formula & space group & system & theory & remark & result \\
\hline
amorphous In-Zn oxide (In:Zn = 1:3) & - & Zn atom (bonded to 4 O at 1.94 to 2.04 Å), defect-free, quenched sample 5 & r2SCAN with semicore states & such values missed their lab check; a learned potential made the glass; the sign means little, as η is near 1 & QCC C_Q for Zn-67 13.1 MHz \\
TS(MoOCl3 + Si2Cl6 → MoO(SiCl3)Cl2 + SiCl4, gas-phase silylation) & - & doublet path & ωB97X-D3(BJ) & - & imaginary frequency ν‡ (absolute value) 101 cm^-1; molybdenum–chlorine interatomic distance for the additional bond joining the reactants 2.72 angstrom; bond order (Mayer) of the additional Mo···Cl bonding interaction between the reactants 0.34; molybdenum–silicon interatomic distance for the additional bond joining the reactants 3.01 angstrom; bond order (Mayer) of the additional Mo···Si bonding interaction between the reactants 0.22; net Hirshfeld charge on the first reactant moiety -0.05 e \\
SiO2/4H-SiC(11-20) stack & - & O atom (bonded to 3 Si at 1.71 to 1.90 Å; 2.3 Å from the defect's centre; 0.5 Å into the 4H-SiC from the interface) at a Si vacancy (charge +2; 2.2 Å into the 4H-SiC from the interface) in a stack & HSE06 & one small model of the interface; includes a wider rearrangement of the stack; atoms move off their sites & O IAO charge (ground state) -0.82 e \\
single gold adatom on platinum (111) subjected to 3% in-plane biaxial compression & - & - & r2SCAN+rVV10 & the program warned about an electronic state & nearest-neighbor Pt distance at the saddle point of the minimum-barrier hop 2.67 angstrom; transition-state height above the clean surface's topmost atom, for the lowest-barrier hop 2.17 angstrom; Bader charge at the transition state of the lowest-barrier hop 0.05 e; magnitude of the Hirshfeld atomic spin population N↑ − N↓ of the adatom at the easiest hop's saddle point 0.00 μ_B \\
interstitial N near the a-HfO2/a-InGaZn4O7 interface & - & 0.6 Å into the amorphous HfO2 from interface 2, bonded to 3 O at charge +5, bonded to 1 Hf + 1 In + 1 O + 1 Zn at charge -1 & TASK & one site in one model; a metastable level in HSE06; includes a wider rearrangement of the stack; its depth differs with its charge; the same calculation in HSE06 missed its lab check & ε(+2/+1) − E_VBM, a-InGaZn4O7 1.07 eV \\
NH3 adlayer on the Al-terminated NiAl(100) surface & - & 1.0 nm² cell & rev-vdW-DF2 & - & work function of the adsorbate-covered surface at 4.0 per nm² 2.56 eV; adsorbate Bader charge, averaged over the adlayer, at 4.0 adsorbates/nm² -0.19 e; work function of the adsorbate-covered surface at 5.0 per nm² 2.46 eV; adsorbate Bader charge, averaged over the adlayer, at 5.0 adsorbates/nm² -0.22 e; work function of the adsorbate-covered surface at 6.0 per nm² 2.38 eV; adsorbate Bader charge, averaged over the adlayer, at 6.0 adsorbates/nm² -0.25 e \\
Mo3Si & Pm-3n & Pd on Mo's site & RPBE on r2SCAN geometries & not checked against measurements & heat of solution of palladium (references: bulk Pd and bulk Mo) 1.37 eV \\
interstitial Zn near the a-HfO2/a-In3GaZn2O8 interface & - & 2.7 Å into the amorphous In3GaZn2O8 from interface 2, bonded to 4 O at charge +2 & TASK & one site in one model; shallow levels aren't counted & stable charge state q for any EF in the a-In3GaZn2O8 gap 2 e \\